DFT results

formula; symmetry; case; method; remark; result
intermetallic TaMnRuAl; #216; (001)-plane biaxial strain: -1.5%; LDA; -; "N(E) within ~0.2 eV of EF 0.892 states/eV per atom; average Fermi velocity 2.465 10⁵ m/s; spin polarization near the Fermi level -47.58 %; maximum site-projected spin moment 0.644 μ_B; strain energy per atom 7.719 meV atom⁻¹; mean in-plane normal stress in the tension-positive convention -6.009 GPa"
hcp copper; -; -; WC; -; "N(E) within ~0.2 eV of EF 0.327 states/eV per atom; average Fermi velocity 9.871 10⁵ m/s"
T-lanthanum cuprate; #139; -; LDA; -; N(E) within ~0.2 eV of EF 0.174 states/eV per atom
indium antimonide; #59; -3% strain along [010], no Poisson relaxation; GGA-PBE; -; "N(E) within ~0.2 eV of EF 0.418 states/eV per atom; average Fermi velocity 10.77 10⁵ m/s; uniaxial normal stress (compression negative) -3.219 GPa"
Sn2PbSi5 (tin lead silicide); #6; constrained to the Sn2GeSi5 lattice; GGA-PBE; doubtful; N(E) within ~0.2 eV of EF 0.038 states/eV per atom
fluorite-type nickel disilicide; -; (001)-plane biaxial strain: +1.5%; LDA; -; "N(E) within ~0.2 eV of EF 0.291 states/eV per atom; average Fermi velocity 6.618 10⁵ m/s; strain energy per atom 2.721 meV atom⁻¹; mean in-plane normal stress in the tension-positive convention 2.405 GPa"
hexagonal close-packed osmium; -; +1% [11-20] uniaxial strain; LDA; -; "N(E) within ~0.2 eV of EF 0.569 states/eV per atom; average Fermi velocity 8.057 10⁵ m/s; strain energy per atom 2.642 meV atom⁻¹; uniaxial normal stress (compression negative) 6.548 GPa"
intermetallic AuCu2Sn; #187; -; GGA-PBEsol; -; "N(E) within ~0.2 eV of EF 0.412 states/eV per atom; average Fermi velocity 9.641 10⁵ m/s"
PtCoNi2Si4; Pm; on the lattice of PtPdNi2Si4; vdW-DF2; -; N(E) within ~0.2 eV of EF 0.365 states/eV per atom
ordered Nb0.25Ta0.75Si; #47; -; GGA-PBEsol; -; N(E) within ~0.2 eV of EF 0.422 states/eV per atom
TiMoN (titanium molybdenum nitride); #160; -; r²SCAN; -; "N(E) within ~0.2 eV of EF 0.495 states/eV per atom; average Fermi velocity 4.055 10⁵ m/s"
In2Ga2AsBi3; #44; at 0.5 GPa; r²SCAN; -; N(E) within ~0.2 eV of EF 0.479 states/eV per atom
WSnO4 (tungsten tin oxide); #123; (110)-plane biaxial strain: -2.4%; GGA-PBE; -; "N(E) within ~0.2 eV of EF 0.638 states/eV per atom; mean in-plane normal stress in the tension-positive convention -13.72 GPa"
Ge4C; #119; -; r²SCAN; -; N(E) within ~0.2 eV of EF 0.039 states/eV per atom
ordered Ge0.25Si0.75C; #160; at 20 GPa; GGA-PBEsol; doubtful: the k-mesh, or the interpolation on it, may be too coarse; N(E) within ~0.2 eV of EF 0.109 states/eV per atom
rock salt indium phosphide; #225; constrained to the InAs lattice; GGA-PBEsol; -; "N(E) within ~0.2 eV of EF 0.611 states/eV per atom; average Fermi velocity 6.922 10⁵ m/s"
intermetallic RuIr; #123; (001)-plane biaxial strain: +1.5%; PW91; -; "N(E) within ~0.2 eV of EF 0.991 states/eV per atom; average Fermi velocity 6.507 10⁵ m/s; strain energy per atom 11.11 meV atom⁻¹; mean in-plane normal stress in the tension-positive convention 8.398 GPa"
ordered Rb0.5K0.5Cu; #225; at 2 GPa; r²SCAN; -; N(E) within ~0.2 eV of EF 0.086 states/eV per atom
CuInSn2O6 (copper indium tin oxide); #25; +1.2% [001] uniaxial strain; GGA-PBEsol; -; "N(E) within ~0.2 eV of EF 0.232 states/eV per atom; spin polarization near the Fermi level -73.49 %; maximum site-projected spin moment 0.175 μ_B; strain energy per atom 0.606 meV atom⁻¹; uniaxial normal stress (compression negative) 1.126 GPa"
thorium digermanide; #141; (001)-plane biaxial strain: -2.25%; r²SCAN; -; "N(E) within ~0.2 eV of EF 0.379 states/eV per atom; strain energy per atom 9.222 meV atom⁻¹; mean in-plane normal stress in the tension-positive convention -3.174 GPa"
NbMoN2; P-3m1; -3% uniaxial strain along [0001]; WC; -; N(E) within ~0.2 eV of EF 0.398 states/eV per atom
cobalt aluminide; #194; -; GGA-PBE; -; "N(E) within ~0.2 eV of EF 0.828 states/eV per atom; spin polarization near the Fermi level -32.85 %; maximum site-projected spin moment 0.666 μ_B"
body-centered cubic gold; -; -; GGA-PBEsol; -; "N(E) within ~0.2 eV of EF 0.282 states/eV per atom; average Fermi velocity 14.02 10⁵ m/s; C11 165.2 GPa; C12 175.1 GPa; C44 71.33 GPa"
Zr2Ti2CoPt; C2/m; -2% biaxial strain in the (100) plane; GGA-PBEsol; -; "N(E) within ~0.2 eV of EF 0.992 states/eV per atom; strain energy per atom 9.992 meV atom⁻¹; mean in-plane normal stress in the tension-positive convention -4.713 GPa"
Au2PdNiSi4 (gold palladium nickel silicide); #6; -; GGA-PBE; -; N(E) within ~0.2 eV of EF 0.368 states/eV per atom
TaW7; C2/m; -0.75% biaxial strain in the (001) plane; GGA-PBEsol; -; "N(E) within ~0.2 eV of EF 0.393 states/eV per atom; strain energy per atom 3.204 meV atom⁻¹; mean in-plane normal stress in the tension-positive convention -4.059 GPa"
ordered Sn0.5Si0.125Ge0.375; #156; (0001)-plane biaxial strain: +3%; LDA; -; "N(E) within ~0.2 eV of EF 0.088 states/eV per atom; strain energy per atom 17.84 meV atom⁻¹; mean in-plane normal stress in the tension-positive convention 3.354 GPa"
Ni3Sn; Fm-3m; -; LDA; -; "N(E) within ~0.2 eV of EF 0.721 states/eV per atom; average Fermi velocity 4.597 10⁵ m/s"
LaZrBr2 (lanthanum zirconium bromide); #160; (0001)-plane biaxial strain: +0.5%; PBE+D3(BJ); doubtful: the average over energy may be far from the value at the Fermi level itself, and can even change the other way; N(E) within ~0.2 eV of EF 1.134 states/eV per atom
intermetallic TiVMn; #74; constrained to the ZrVMn lattice; GGA-PBE; -; N(E) within ~0.2 eV of EF 0.672 states/eV per atom
Pr3InN; Pm-3m; +1.6% biaxial strain in the (001) plane, other dimensions held; GGA-PBEsol; -; "N(E) within ~0.2 eV of EF 4.895 states/eV per atom; spin polarization near the Fermi level 88.20 %; maximum site-projected spin moment 2.011 μ_B; strain energy per atom 2.603 meV atom⁻¹; mean in-plane normal stress in the tension-positive convention 2.320 GPa"
intermetallic SrHf7; #25; under biaxial strain of +2.25% in the (001) plane, other dimensions fixed; WC; -; N(E) within ~0.2 eV of EF 0.899 states/eV per atom